Cu0.367Pb0.633S (Fm-3m, No. 225), random substitutional alloy by r2SCAN+rVV10 (remark: The cell didn't keep the structure that is given, since its atoms moved up to 2.2 Å from their sites and it was strained by 5%, so its values are those of a distorted form) → volume 23.1 Å³/atom
monoclinic HfO2 (P21/c), C on O's site next to Y on Hf's site by HSE06 hybrid DFT (remark: C_O–Y_Hf(+5) has rearranged away from the named sites; C_O–Y_Hf(+5) may not be converged; shallow levels aren't counted) → highest stable charge 5 e
PtOF2 (Pca21), Cl on O's site by r2SCAN+rVV10 with HSE06 band edges (remark: further charges may be stable) → transition level above valence band (+1/0) 1.57 eV, transition level below conduction band (+1/0) 0.85 eV
Cs3Tb2DyS6 (C2/m), Cs on Tb's site, in the growth that favours it most by r2SCAN+rVV10 with HSE06 band edges (remark: further charges may be stable) → formation energy with Fermi level at valence band top (charge -1) 4.09 eV, formation energy with Fermi level at valence band top (charge -2) 5.25 eV
BiSb7Te12 (C2/m, No. 12), Te_{Bi}, in the growth that favours it most by r2SCAN+rVV10 with HSE06 band edges (remark: further charges may be stable) → formation energy with Fermi level at valence band top (charge +1) 0.33 eV, formation energy with Fermi level at valence band top (charge 0) 0.62 eV, formation energy with Fermi level at valence band top (charge -1) 0.90 eV
InO (I4/mmm), F on O's site, in the growth that favours it most by r2SCAN with HSE06 band edges → formation energy with Fermi level in mid gap -0.53 eV
silver iodide (AgI) (P4/nmm, No. 129) by HSE06 hybrid DFT → theoretical layer band gap 3.15 eV
HfAgYS4 (110) (Imma, No. 74), outermost layer a half layer of Ag, subsurface S, from the bulk band edges by r2SCAN meta-GGA → electron affinity 4.39 eV
YMgZn0.762Al0.238 (P-62m), random alloy by r2SCAN meta-GGA → formation energy -0.32 eV/atom
Rh3ScSi7 (0001) (R-3c, No. 167), outermost layer a half layer of Sc, subsurface 3 Si by r2SCAN meta-GGA → outer atoms move out from slab middle (Sc) -0.23 Å
α-P3N5 (C2/c), Si on N's site, site 8f at 0.14 0.36 0.9, in equilibrium with the phases into which the crystal would decompose by r2SCAN with HSE06 band edges → formation energy with Fermi level in mid gap 5.97 eV
Cd4MgSe5 (I-4, No. 82), Al_{Mg}, in the growth that favours it most by r2SCAN+rVV10 with HSE06 band edges → formation energy with Fermi level in mid gap -0.68 eV
BeZnSi2N4 (I-4, No. 82), P_{Si}, site 2b at 0 0 0.5 by HSE06 hybrid DFT → transition level above valence band (+1/0) 4.71 eV, transition level below conduction band (+1/0) 0.07 eV
BiSiSe3 (R-3, No. 148), N_{Se} by HSE06 hybrid DFT → transition level above valence band (0/-1) 0.02 eV, transition level below conduction band (0/-1) 1.28 eV
tribarium tungstate (Ba3WO6) (R-3, No. 148), (21-34) slab, outermost layer Ba, subsurface Ba2O6, from the bulk band edges by HSE06 hybrid DFT → electron affinity 0.57 eV
SbP5O14 (Pnma, No. 62), Sb_{i}, in the growth that favours it most by r2SCAN with HSE06 band edges (remark: further charges may be stable) → formation energy with Fermi level at valence band top (charge +5) -10.51 eV, formation energy with Fermi level at valence band top (charge +4) -8.59 eV, formation energy with Fermi level at valence band top (charge +3) -7.58 eV, formation energy with Fermi level at valence band top (charge +2) -3.54 eV, formation energy with Fermi level at valence band top (charge +1) -0.89 eV